Simulation summary

* ordered Pb2PI0.5Br0.5 [P2/m], on the lattice of Ba4P2IBr: PBEsol softest optical mode frequency at q = 0 (negative if unstable) -65.93 1/cm
* CaMg6La [P-6m2]: r2SCAN-L N(E) within ~0.2 eV of E_F 0.832 states/eV per atom
* Li2RbSb [R-3m]: mBEEF formation energy -0.66 eV per atom
* AuSrGe3 [I4mm]: SOGGA formation energy -0.48 eV per atom
* IrRuMgGe [F-43m]: LDA V/N 13.4 Å^3/atom
* beryllium oxide (BeO) [I4/m], +4.5% biaxial strain in the (001) plane, other dimensions held: r2SCAN50 computed minimum direct band gap 10.94 eV; vs observed: unstrained BeO (P63mc): band gap = 10.59 eV (ground-state structure, not zinc-blende)
* Mo6As5P [P-62m]: r2SCAN softest optical mode frequency at q = 0 (negative if unstable) 139.9 1/cm
* InPt3 [P63/mmc]: LDA N(E) within ~0.2 eV of E_F 0.810 states/eV per atom, energy relative to the Pm-3m phase 49.99 meV/atom